Calculated properties

sapphire (alumina), interstitial C atom (C_i), charge state +1, total spin 1/2, approximate point group C1
functional: r²SCAN on HSE06 geometries
remark: this charge is never the stable one
spin population summed over all Al atoms: 0.03 electrons
spin population summed over all C atoms: 0.73 electrons
spin population summed over all O atoms: 0.24 electrons

IGZO in P2/m, No. 10, Al–O complex (Al_Ga–O_i), Ga/Zn order: rows, defect charge: +1, electron spin S: 1/2, approx. point group: Cs
functional: HSE06
spin population summed over all Al atoms: 0.00 electrons
spin population summed over all Ga atoms: 0.00 electrons
spin population summed over all In atoms: 0.01 electrons
spin population summed over all O atoms: 0.99 electrons
spin population summed over all Zn atoms: 0.00 electrons

wurtzite AlN in P63mc, Ge on N's site, charge 0, spin 1/2, about C1 symmetry
functional: DD-PBE0 on HSE06 geometries
spin population summed over all Al atoms: 0.26 electrons
spin population summed over all Ge atoms: 0.45 electrons
spin population summed over all N atoms: 0.28 electrons

low quartz (silica), Al–F complex (AlSi–FO), charge state +1, total spin 1/2, approximate point group C1
functional: PBEsol on HSE06 geometries
remark: HSE06, which gave the structure, may spread the hole too far
spin population summed over all Al atoms: -0.01 electrons
spin population summed over all F atoms: 0.00 electrons
spin population summed over all O atoms: 1.02 electrons
spin population summed over all Si atoms: -0.01 electrons

tetragonal strontium titanate in I4/mcm, No. 140, Al on the Ti site (AlTi), +1 charge state, S = 1, near-C1 symmetry
functional: DD-PBE0 on HSE06 geometries
remark: some of the distortion may be the host's own
spin population summed over all Al atoms: -0.02 electrons
spin population summed over all O atoms: 2.13 electrons
spin population summed over all Sr atoms: -0.02 electrons
spin population summed over all Ti atoms: -0.09 electrons

beta-silicon nitride, Al–vacancy complex (AlSi–VN), S = 1/2 center of charge -1 and roughly Cs symmetry, on the N site coordinated by 3 Si at 1.73 Å on average
functional: r²SCAN on HSE06 geometries
spin population summed over all Al atoms: 0.09 electrons
spin population summed over all N atoms: 0.29 electrons
spin population summed over all Si atoms: 0.62 electrons

sinoite (disilicon dinitride oxide), Al–H complex (Al_Si–H_i), charge state -1, total spin 1/2, approximate point group C1
functional: PBEsol on HSE06 geometries
remark: this charge is never the stable one
spin population summed over all Al atoms: 0.00 electrons
spin population summed over all H atoms: 0.81 electrons
spin population summed over all N atoms: 0.12 electrons
spin population summed over all O atoms: 0.06 electrons
spin population summed over all Si atoms: 0.01 electrons

wurtzite GaN in P63mc, Al on Ga's site next to a vacancy of Ga, charge 0, spin 3/2, about Cs symmetry
functional: r²SCAN on HSE06 geometries
spin population summed over all Al atoms: 0.00 electrons
spin population summed over all Ga atoms: -0.06 electrons
spin population summed over all N atoms: 3.06 electrons

silicon, interstitial Al atom (Al_i), spin-1/2 center with charge +2 and near-T_d symmetry
functional: PBEsol on HSE06 geometries
remark: another electronic state than HSE06's; not a gapped ground state in this method
spin population summed over all Al atoms: 0.00 electrons
spin population summed over all Si atoms: 1.00 electrons